compound & symmetry & system & method & remark & result & experimental value \\
\hline
hcp Sr & - & - & DFT-PBEsol & doubtful & linear thermal expansion coefficient parallel to the c axis at 300 K 22.50 10⁻⁶/K & Sr (fcc, Fm-3m): linear thermal expansion coefficient 23 10⁻⁶/K (293 K) \\
Rb4SSe & R-3m & - & PET-OMAD-S (machine-learned potential) & - & single-crystal elastic constant C44 8.41 GPa; Poisson's ratio (Voigt–Reuss–Hill average) 0.315; polycrystalline longitudinal elastic wave velocity v$_l$ 2.860 km s⁻¹; S-wave velocity of the polycrystalline material 1.487 km s⁻¹; Debye temperature from elastic wave velocities 145.2 K & - \\
SrMgO2 & P3121 & - & evGW@r2SCAN & - & theoretical VBM–CBM gap 5.85 eV & - \\
Ga$_2$B$_2$As$_3$Sb & R3m, No. 160 & - & HSEsol & - & theoretical minimum direct band gap 0.774 eV; hole conductivity effective mass (directional harmonic mean) 0.183 mₑ & - \\
Tl3PO4 & P63 & - & DFT (r2SCAN) & - & length of lattice vector a 8.527 Å; length of lattice vector c 5.088 Å; volumetric mass density 7.340 g/cm^3; average nearest-neighbor distance ⟨d$_{NN}$⟩ 1.913 Å; average bond length from P to its 4 closest atoms 1.550 Å & a = 8.369, c = 5.111 Å \\
SnPbGe$_2$ & Pmc2$_1$, No. 26 & - & MN15-L & - & density of electronic states g(E) within roughly 0.2 eV on either side of the Fermi level 0.078 states/eV per atom & - \\
Ga2SiS & I-42d & +2% uniaxial strain along [100], other dimensions held & DFT (r2SCAN) & - & strain energy per atom 2.765 meV/atom; longitudinal stress in uniaxial tension (+) or compression (−) 2.040 GPa & - \\
PtCd$_2$In & P4/mmm, No. 123 & - & DFT (r2SCAN) & - & density of electronic states g(E) within roughly 0.2 eV on either side of the Fermi level 0.290 states/eV per atom; mean Fermi velocity ⟨v$_F$⟩ 11.55 10⁵ m/s; direction-averaged ω$_p$ 7.837 eV; Drude plasma frequency for light polarized in the basal plane 7.958 eV; Drude ħω_p (c-axis component) 7.591 eV; product of resistivity and electron mean free path, averaged over directions 10.28 10⁻¹⁶ Ω m² & - \\
MnCoPtAu & Pmmm & - & AM05 & not the ground state; doubtful: it includes the strain energy of another functional's geometry & formation energy per atom 0.04 eV atom⁻¹ & - \\
RbTlSe & R3m, No. 160 & - & MACE-MPA-0 (machine-learned potential) & - & single-crystal elastic constant C44 8.76 GPa; Poisson's ratio (Voigt–Reuss–Hill average) 0.276; polycrystalline longitudinal elastic wave velocity v$_l$ 2.149 km s⁻¹; S-wave velocity of the polycrystalline material 1.195 km s⁻¹; Debye temperature from elastic wave velocities 116.6 K & - \\
Zn$_3$Al & C2/m, No. 12 & biaxial ε$_∥$ = +2%, (010) plane & optB88-vdW & doubtful: the k-mesh, or the interpolation on it, may be too coarse & average volume per atom 15.4 Å^3/atom & - \\
LiBiS2 & R-3m & -0.75% biaxial strain in the (0001) plane & DFT (r2SCAN) & - & strain energy per atom 0.936 meV/atom; avg. in-plane stress (+ = tension) -0.883 GPa & - \\